Simulation summary

With r²SCAN, we obtain for Ag5 Au2 [I4/mmm] (under biaxial strain of -2% in the (100) plane) a V/N of 17.0 Å³ per atom.
Calculations on Ge1 La1 Lu1 N2 O2 [P3m1] with MACE-MPA-0 (machine-learned potential) (remark: doubtful: the cell is unstable against strain in DFT) yield a compression modulus of 111 GPa.
Calculations on Ba2 O1 Te1 [P4/nmm] (under biaxial strain of -2% in the (001) plane) with GAM yield an onset of the high-absorption region (α ≥ 10/μm) of 2.807 eV, a reflectivity at 589 nm of 21.78 %, an optical constant n at 589 nm of 2.748, an imaginary part of the refractive index at 589 nm of 0.065, an optical constant n at 193 nm of 1.214 and an imaginary part of the refractive index at 193 nm of 1.705.
Calculations on Li1 Na2 Sb1 Se4 [I-4] with r²SCAN (remark: doubtful: it relaxed to a cell whose proportions differ from the given one's by over 8%) yield a CBM effective mass of 0.81 m_e.
Calculations on Br1 C1 N1 [Pmmn] with HLE17 (remark: doubtful) yield a harmonic average of the effective mass of holes over crystal directions of 2.720 m_e.
Calculations on As2 Ni1 Sr1 Ti1 [F222] with r²SCAN yield a V/N of 20.5 Å³ per atom.
Calculations on Co2 Ga2 Ir2 Ni1 Zn1 [P4mm] with HSE06 (remark: doubtful) yield a heat of formation of -0.35 eV per atom.
Calculations on B2 Ba1 Pt2 [I4/mmm] with HSE06 yield a D(E) averaged from about 0.2 eV below to about 0.2 eV above EF of 0.196 states/eV per atom.
With r²SCAN, we obtain for Os1 P1 Sb1 [Pmn2₁] a calculated density of 10.50 g/cm³, an average distance from each atom to its closest neighbor of 2.439 Å, a unit-cell edge length a of 3.095 Å, a unit-cell parameter b of 5.554 Å, a lattice constant c of 6.311 Å and a mean distance d_avg of the 6 nearest atoms from the Os site of 2.525 Å.
Calculations on C4H6N4O3Se2 [P-1] (at 1 GPa) with HSE06+D3 yield a unit-cell edge length a of 5.351 Å, a unit-cell parameter b of 8.803 Å, a lattice constant c of 9.349 Å, a calculated density of 2.565 g/cm³, an average distance from each atom to its closest neighbor of 1.257 Å and a shortest center-to-vertex distance in the O coordination polyhedron of 1.236 Å.
Calculations on Nb4WCr3N4 [Amm2] with MACE-MPA-0 (machine-learned potential) yield a lowest zone-centre optic mode frequency (negative when imaginary) of 102.5 cm-1.
With PBEsol+SOC, we obtain for La2Zn2Cu [C2/m] a D(E) averaged from about 0.2 eV below to about 0.2 eV above EF of 0.800 states/eV per atom.